Task: estimate the r²SCAN+rVV10 result for lithium (100) deposited on indium bismuthide (001).
Answer: work of separation W<sub>sep</sub> 1.19 J m⁻², minimum interfacial distance 2.83 Å and Φ(Li) − Φ(InBi) -1.40 eV

Q: What does r²SCAN+rVV10 give for R-3m Sb(0001) on Fm-3m YSb(100)?
A: The work of separation W<sub>sep</sub> is 0.490 J m⁻², the minimum interfacial distance is 3.25 Å and the Φ(Sb) − Φ(YSb) is 0.167 eV.